compound; space group; theory; superconducting critical temperature T_c (isotropic Migdal–Eliashberg, r2SCAN) [K]
Ti4ZnB4; Immm; isotropic Eliashberg theory in r²SCAN; 0.0
Pm3Pd20P6; Fm-3m; isotropic Eliashberg theory in r²SCAN; 1.3
SiB4As3; P-43m; isotropic Eliashberg theory in r²SCAN; 0.9
Zr2Se3; R-3; isotropic Eliashberg theory in r²SCAN; 1.2
SrAlSn; P3m1; isotropic Eliashberg theory in r²SCAN; 1.5
SrPd2Sn; R-3m; isotropic Eliashberg theory in r²SCAN; 0.1
Ba6IrAu; C2; isotropic Eliashberg theory in r²SCAN; 0.0
Ni5Cu2Be5Zn2; P4/mmm; isotropic Eliashberg theory in r²SCAN; 0.0
Nd2GeSe; P4/mmm; isotropic Eliashberg theory in r²SCAN; 0.0
WRhPt; Imm2; isotropic Eliashberg theory in r²SCAN; 0.4
In11S16; R-3m; isotropic Eliashberg theory in r²SCAN; 0.9
NiP2; Pnnm; isotropic Eliashberg theory in r²SCAN; 0.0
ScHf3C4; Pm-3m; isotropic Eliashberg theory in r²SCAN; 0.0
TaMo2S6; P63/mcm; isotropic Eliashberg theory in r²SCAN; 0.9
HoScRu2B4; Pmn21; isotropic Eliashberg theory in r²SCAN; 19.1
La6YS8; Fm-3m; isotropic Eliashberg theory in r²SCAN; 0.0
CsCl-type LaMg; -; isotropic Eliashberg theory in r²SCAN; 1.7
TlBaCu4Se4; Cmmm; isotropic Eliashberg theory in r²SCAN; 0.0
Ti3Pt3GaGeSi; Cm; isotropic Eliashberg theory in r²SCAN; 0.0
Ti2SiC MAX phase; -; isotropic Eliashberg theory in r²SCAN; 0.3
V2B2C; R-3m; isotropic Eliashberg theory in r²SCAN; 19.8
SrCuAl3; I4mm; isotropic Eliashberg theory in r²SCAN; 0.0
Hf5VC6; C2/m; isotropic Eliashberg theory in r²SCAN; 5.3
Mo3CH2; Immm; isotropic Eliashberg theory in r²SCAN; 7.8